DFT results

| Crystal | Space group | Case | Method | Remark | Substitution energy E_sub [eV] |
|---|---|---|---|---|---|
| 4H-SiC | P63mc | P substituting for C (site 1 of 2), 1 in 16 | SevenNet-0 (machine-learned potential) | - | 1.75 |
| TiTaSi2 | Immm | Hf substituting for Ti, 1 in 8 | LDA | doubtful: it includes the strain energy of another functional's geometry | 0.29 |
| alpha-copper indium diselenide | - | Ga replacing In (GaIn), 1 in 8 | PET-MAD-S 1.6 (machine-learned potential) | - | -0.03 |
| LiIO3 (lithium iodate) | No. 143 | W replacing I (WI), 1 in 6 | SCAN | doubtful: it includes the strain energy of another functional's geometry | -3.83 |
| InGaZnO4 | R3m | Hg substituting for Ga, 1 in 4 | PBEsol | - | 5.59 |
| Pb2Ca6NSe | No. 225 | P replacing Se (PSe), 1 in 4 | SevenNet-0 (machine-learned potential) | - | 1.14 |
| LaSi2NbO8 | No. 119 | In replacing Si (InSi) (site 2 of 2), 1 in 6 | PBE | doubtful: it includes the strain energy of another functional's geometry | 6.70 |
| C3Si | No. 156 | In replacing Si (InSi), 1 in 9 | PBEsol | - | 5.54 |